all-amorphous Al₂O₃-on-InGa₃Zn₂O₈ stack, Al atom (bonded to 4 O at 1.73 to 1.86 Å; 1.9 Å from the defect's centre; 0.2 Å into the amorphous InGa3Zn2O8 from the interface) at N on O's site with added H (charge +4; spin moment 2 μB; 0.4 Å into the amorphous InGa3Zn2O8 from the interface) in a stack by HSE06 ΔSCF (remark: atoms' shifts narrowly missed their lab check; one small model of the interface; the mean of any spin-split line; includes a wider rearrangement of the stack; an unsure alignment; the frozen core made Al's shifts 12% off in test molecules; includes this model's interface dipole) -> core-level Al 2p binding-energy shift (relative to the mean line inside the amorphous Al2O3 without the defect) 0.27 eV
Mo(110)/a-Al₂O₃/Mo(110) stack with 6.2 extra O atoms per nm², Al atom (bonded to 4 O at 1.79 to 2.08 Å; 1.9 Å from the defect's centre; 2.9 Å into the amorphous Al2O3 from the electrode's outer plane) at an O vacancy (3.7 Å into the amorphous Al2O3 from the electrode's outer plane) in a stack by PBEsol ΔSCF on r²SCAN geometries (remark: atoms' shifts narrowly missed their lab check; one small model of the interface; the stack has a lower, rebuilt form; a final state screened by an electron from the metal, up to 1 eV under the poorly screened one; the shift's zero is unsure by a few tenths of an eV; the frozen core made Al's shifts 12% off in test molecules) -> core-level Al 2p binding-energy shift (relative to the mean line 3 to 5.5 Å from the metal in the amorphous Al2O3 without the defect) -0.30 eV, initial-state part of the Al 2p shift (relative to the mean line 3 to 5.5 Å from the metal in the amorphous Al2O3 without the defect) 0.76 eV, final-state (screening) part of the Al 2p shift (relative to the mean line 3 to 5.5 Å from the metal in the amorphous Al2O3 without the defect) -1.06 eV
all-amorphous Al₂O₃-on-InGaZnO₄ stack, Al atom (bonded to 4 O at 1.70 to 1.79 Å; 2.1 Å from the defect's centre; 0.2 Å into the amorphous InGaZnO4 from the interface) at an O vacancy (charge +2; 0.2 Å into the amorphous InGaZnO4 from the interface) in a stack by HSE06 ΔSCF (remark: atoms' shifts narrowly missed their lab check; one small model of the interface; includes a wider rearrangement of the stack; the frozen core made Al's shifts 12% off in test molecules) -> core-level Al 2p binding-energy shift (relative to the same atom without the defect) 0.04 eV
monoclinic ZrO₂ (P2₁/c), Al_Zr-Al_Zr associate, charge 0, atom: Al with 6 O at 1.84 to 2.20 Å, part of the defect by HSE06 ΔSCF on r²SCAN geometries (remark: such values missed their lab check, which had only other elements) -> core-level Al 2p binding-energy shift (relative to Al on Zr's site at charge -1) -0.43 eV